* reaction in water with HCl and Ti(OH)3(OHf(OH)3) as reactants and HfCl(OH)3 and Ti(OH)4 as products, 1 M undissociated species in pure water, implicit solvent only: r2SCAN-D4/SMD//B3LYP-D4 (remark: checked against only a few measurements) ΔG at 25 °C -27.7 kJ/mol